| formula | symmetry | system | functional | D(E) averaged from about 0.4 eV below to about 0.4 eV above E$_{F}$ [states/eV per atom] |
|---|---|---|---|---|
| Fe2 S2 Tl1 | I4/mmm | neutral sulfur antisite on the thallium site, cell size N$_{atoms}$ = 25 | LDA | 0.482 |